DFT results

Calculations on CsNa2As (space group Fm-3m) with HSE06 hybrid DFT yield a computed VBM–CBM gap of 1.18 eV.

Calculations on Bi2GeO5 (space group Cmc21) (-0.75% biaxial strain in the (100) plane) with HSE06 hybrid DFT yield a computed VBM–CBM gap of 3.82 eV. Measurements on Bi2GeO5 (orthorhombic, Cmc21) find an optical gap of 3.35 eV (powder, nanostructure, from absorption edge near 370 nm, nanosheet microflowers, UV-vis diffuse reflectance).

With HSE06 hybrid DFT, we obtain for rock salt yttrium mononitride ([001] axis strained uniaxially by +1.5%) a computed VBM–CBM gap of 1.06 eV. In experiments on unstrained YN (Fm-3m), the band gap is 1.5 eV.

Calculations on Ba2BiSbO6 (space group C2/m) with vdW-DF2 yield a computed VBM–CBM gap of 1.56 eV.

With HSE06 hybrid DFT, we obtain for Mo6RhNi (space group Pm-3) a computed VBM–CBM gap of 0.00 eV.

With HSE06 hybrid DFT, we obtain for strontium carbonate (SrCO3) (space group R3m) (-1.5% biaxial strain parallel to (11-20)) a computed VBM–CBM gap of 6.33 eV.

With rVV10, we obtain for HfVI6 (space group C2/m) (+0.75% biaxial strain parallel to (0001)) a computed VBM–CBM gap of 0.73 eV.

Calculations on Rb4Al3GaSi2Ge2 (space group Imm2) with SCAN yield a computed VBM–CBM gap of 0.40 eV.

With HSE06 hybrid DFT, we obtain for Nb2Cu (space group I4/mcm) a computed VBM–CBM gap of 0.00 eV.

Calculations on Ca10CuAg (space group I4/mmm) ((110) plane strained biaxially by +2.4%, remaining dimensions unchanged) with HSE06 hybrid DFT yield a computed VBM–CBM gap of 0.00 eV.

Calculations on Sc6AlGaSi4 (space group C2/m) (-1.6% biaxial strain in the (001) plane) with HSE06 hybrid DFT yield a computed VBM–CBM gap of 0.00 eV.

With BEEF-vdW, we obtain for NaLi3Sr2S4 (space group Cm) a computed VBM–CBM gap of 3.49 eV.

Calculations on SrS3 (space group P-421m) with DFT-LDA yield a computed VBM–CBM gap of 1.34 eV.

With DFT-LDA, we obtain for Cd3SnSe4 (space group I-42m) (-2% uniaxial strain along [100]) a computed VBM–CBM gap of 0.97 eV.

With HISS+SOC, we obtain for Ta3VW4 (space group Cmmm) a computed VBM–CBM gap of 0.00 eV.

Calculations on RuSbAs (space group Pmn2_1) with HSE06 hybrid DFT yield a computed VBM–CBM gap of 0.78 eV.

With MS1, we obtain for Ca2AgCuAs2 (space group P-6m2) (on the lattice of Sr2AgCuAs2) a computed VBM–CBM gap of 0.00 eV.

Calculations on GaBP2 (space group P3m1) (+1.5% biaxial strain in the (0001) plane) with HSE06 hybrid DFT yield a computed VBM–CBM gap of 0.96 eV.

Calculations on Ti4ZnPt (space group Cmmm) with SOGGA yield a computed VBM–CBM gap of 0.00 eV.

With HSE06 hybrid DFT, we obtain for YAu (space group Cmcm) (cell parameters taken from YPd) a computed VBM–CBM gap of 0.00 eV.

Calculations on Cd4SnSiO8 (space group I-4) (cell parameters taken from Zn4SnSiO8) with TASK yield a computed VBM–CBM gap of 2.13 eV.

With WC, we obtain for ZnCuTeF (space group P4/nmm) a computed VBM–CBM gap of 0.00 eV.

With HISS+SOC, we obtain for Au4AgIn (space group C2/m) a computed VBM–CBM gap of 0.00 eV.

Calculations on CsLi2Cl3 (space group P-4m2) with HSE06 hybrid DFT yield a computed VBM–CBM gap of 6.84 eV.

With r²SCAN+D3(BJ)-ATM, we obtain for cadmium metaborate (CdB2O4) (space group Cccm) ([100] axis strained uniaxially by -1.6%) a computed VBM–CBM gap of 3.77 eV.

With r²SCANh, we obtain for TiPdPb (space group F-43m) a computed VBM–CBM gap of 0.79 eV.

Calculations on Y2ScRh3Ni3In3 (space group Imm2) (+0.5% biaxial strain parallel to (010)) with r²SCAN+rVV10 yield a computed VBM–CBM gap of 0.00 eV.

With evGW0@r²SCAN, we obtain for GaAl4N5 (space group I4/m) (+0.5% uniaxial strain along [001]) a computed VBM–CBM gap of 5.22 eV.

With SOGGA, we obtain for Nb4Rh4Sn3Sb (space group P-43m) (cell parameters taken from Nb4Rh4Bi3Sb) a computed VBM–CBM gap of 0.00 eV.

Calculations on K2NaLiSSe (space group Pmm2) (+0.5% biaxial strain parallel to (100)) with WC yield a computed VBM–CBM gap of 2.47 eV.

Calculations on SbS2 (space group C2/m) with HSE06+D3(BJ) yield a computed VBM–CBM gap of 1.81 eV.

Calculations on Al5P4Sb (space group I-4) (-1.5% biaxial strain parallel to (001)) with HSE06 hybrid DFT yield a computed VBM–CBM gap of 1.93 eV.